Computed values

SrInAs (Pnma), negative charge carriers (e⁻); r²SCAN with spin–orbit coupling (remark: The undoped crystal's own electrons and holes change the coefficient by 10 μV/K or more up to 10²⁰ per cm³ at 300 K, up to 10²¹ at 600 K and up to 10²¹ at 900 K, and the second set's often at heavier doping and lower temperature too. Those values hang on the overlap, and on giving electrons and holes the same relaxation time. r2SCAN can close a real gap. HSE06 gives these bands no gap); Seebeck coefficient at 300 K (doping 1e+18 per cm³) -10 μV/K; Seebeck coefficient at 300 K (doping 1e+19 per cm³) -10 μV/K; Seebeck coefficient at 300 K (doping 1e+20 per cm³) -15 μV/K; Seebeck coefficient at 300 K (doping 1e+21 per cm³) -23 μV/K
Sr3MgTa2O9 (P-3m1), holes; HSE06 with spin–orbit coupling; Seebeck coefficient at 300 K (doping 1e+18 per cm³) 715 μV/K; Seebeck coefficient at 300 K (doping 1e+19 per cm³) 517 μV/K; Seebeck coefficient at 300 K (doping 1e+20 per cm³) 321 μV/K; Seebeck coefficient at 300 K (doping 1e+21 per cm³) 146 μV/K
MgAgAs-type LuNiSb, holes; r²SCAN with spin–orbit coupling (remark: The undoped crystal's own electrons and holes change the coefficient by 10 μV/K or more up to 10¹⁸ per cm³ at 300 K, up to 10¹⁹ at 600 K and up to 10²⁰ at 900 K, and the second set's often at heavier doping and lower temperature too. Those values hang on the gap, and on giving electrons and holes the same relaxation time. HSE06 gives these bands a gap of 0.31 eV); Seebeck coefficient at 300 K (doping 1e+18 per cm³) 462 μV/K; Seebeck coefficient at 300 K (doping 1e+19 per cm³) 284 μV/K; Seebeck coefficient at 300 K (doping 1e+20 per cm³) 114 μV/K; Seebeck coefficient at 300 K (doping 1e+21 per cm³) 29 μV/K
AgAlSeS (I212121), electrons; HSE06 with spin–orbit coupling; Seebeck coefficient at 300 K (doping 1e+18 per cm³) -294 μV/K; Seebeck coefficient at 300 K (doping 1e+19 per cm³) -121 μV/K; Seebeck coefficient at 300 K (doping 1e+20 per cm³) -32 μV/K
Sc2TeO6 (P321), holes; HSE06 with spin–orbit coupling (remark: The holes are so heavy that they may hop rather than move in bands, which the calculation assumes); Seebeck coefficient at 300 K (doping 1e+18 per cm³) 752 μV/K; Seebeck coefficient at 300 K (doping 1e+19 per cm³) 554 μV/K; Seebeck coefficient at 300 K (doping 1e+20 per cm³) 357 μV/K; Seebeck coefficient at 300 K (doping 1e+21 per cm³) 167 μV/K
CuGaSnSe4 (I-4), negative charge carriers (e⁻); r²SCAN with spin–orbit coupling (remark: The undoped crystal's own electrons and holes change the coefficient by 10 μV/K or more up to 10¹⁸ per cm³ at 900 K, and the second set's often at heavier doping and lower temperature too. Those values hang on the gap, and on giving electrons and holes the same relaxation time. r2SCAN usually makes a gap too narrow. HSE06 gives these bands a gap of 1.31 eV); Seebeck coefficient at 300 K (doping 1e+18 per cm³) -245 μV/K; Seebeck coefficient at 300 K (doping 1e+19 per cm³) -93 μV/K; Seebeck coefficient at 300 K (doping 1e+20 per cm³) -60 μV/K
orthorhombic KCaF3 (Pnma), holes; HSE06 with spin–orbit coupling (remark: The holes are so heavy that they may hop rather than move in bands, which the calculation assumes); Seebeck coefficient at 300 K (doping 1e+18 per cm³) 874 μV/K; Seebeck coefficient at 300 K (doping 1e+19 per cm³) 676 μV/K; Seebeck coefficient at 300 K (doping 1e+20 per cm³) 478 μV/K; Seebeck coefficient at 300 K (doping 1e+21 per cm³) 280 μV/K
SrGa2Te4 (Cccm), negative charge carriers (e⁻); HSE06 with spin–orbit coupling; Seebeck coefficient at 300 K (doping 1e+18 per cm³) -309 μV/K; Seebeck coefficient at 300 K (doping 1e+19 per cm³) -132 μV/K; Seebeck coefficient at 300 K (doping 1e+20 per cm³) -34 μV/K
NASICON-type CdZr4(PO4)6, holes; r²SCAN with spin–orbit coupling; Seebeck coefficient at 300 K (doping 1e+18 per cm³) 627 μV/K; Seebeck coefficient at 300 K (doping 1e+19 per cm³) 428 μV/K; Seebeck coefficient at 300 K (doping 1e+20 per cm³) 231 μV/K; Seebeck coefficient at 300 K (doping 1e+21 per cm³) 47 μV/K
ZnIn2TeSe3 (P1), holes; HSE06 with spin–orbit coupling; Seebeck coefficient at 300 K (doping 1e+18 per cm³) 408 μV/K; Seebeck coefficient at 300 K (doping 1e+19 per cm³) 222 μV/K; Seebeck coefficient at 300 K (doping 1e+20 per cm³) 90 μV/K; Seebeck coefficient at 300 K (doping 1e+21 per cm³) 41 μV/K
Mo2Sb2O11 (R-3m), holes; r²SCAN with spin–orbit coupling; Seebeck coefficient at 300 K (doping 1e+18 per cm³) 707 μV/K; Seebeck coefficient at 300 K (doping 1e+19 per cm³) 509 μV/K; Seebeck coefficient at 300 K (doping 1e+20 per cm³) 317 μV/K; Seebeck coefficient at 300 K (doping 1e+21 per cm³) 166 μV/K
SrLa4Al4TiO15 (Cmmm), holes; r²SCAN with spin–orbit coupling; Seebeck coefficient at 300 K (doping 1e+18 per cm³) 714 μV/K; Seebeck coefficient at 300 K (doping 1e+19 per cm³) 516 μV/K; Seebeck coefficient at 300 K (doping 1e+20 per cm³) 321 μV/K; Seebeck coefficient at 300 K (doping 1e+21 per cm³) 139 μV/K
ThZr2F12 (C2/m), holes; r²SCAN with spin–orbit coupling (remark: The holes are so heavy that they may hop rather than move in bands, which the calculation assumes); Seebeck coefficient at 300 K (doping 1e+18 per cm³) 829 μV/K; Seebeck coefficient at 300 K (doping 1e+19 per cm³) 631 μV/K; Seebeck coefficient at 300 K (doping 1e+20 per cm³) 432 μV/K; Seebeck coefficient at 300 K (doping 1e+21 per cm³) 232 μV/K
LaBiOSe2 (P4/nmm), negative charge carriers (e⁻); HSE06 with spin–orbit coupling; Seebeck coefficient at 300 K (doping 1e+18 per cm³) -447 μV/K; Seebeck coefficient at 300 K (doping 1e+19 per cm³) -249 μV/K; Seebeck coefficient at 300 K (doping 1e+20 per cm³) -71 μV/K
MoO3 (P4/nmm), holes; r²SCAN with spin–orbit coupling (remark: The undoped crystal's own electrons and holes change the coefficient by 10 μV/K or more up to 10²⁰ per cm³ at 300 K, up to 10²⁰ at 600 K and up to 10²¹ at 900 K, and the second set's often at heavier doping and lower temperature too. Those values, of which some even have their sign reversed, hang on the gap, and on giving electrons and holes the same relaxation time. r2SCAN usually makes a gap too narrow. HSE06 gives these bands a gap of 0.82 eV); Seebeck coefficient at 300 K (doping 1e+18 per cm³) -185 μV/K; Seebeck coefficient at 300 K (doping 1e+19 per cm³) -108 μV/K; Seebeck coefficient at 300 K (doping 1e+20 per cm³) 219 μV/K; Seebeck coefficient at 300 K (doping 1e+21 per cm³) 73 μV/K
LiZnPO4·H2O (Pna21), negative charge carriers (e⁻); r²SCAN with spin–orbit coupling; Seebeck coefficient at 300 K (doping 1e+18 per cm³) -412 μV/K; Seebeck coefficient at 300 K (doping 1e+19 per cm³) -221 μV/K; Seebeck coefficient at 300 K (doping 1e+20 per cm³) -72 μV/K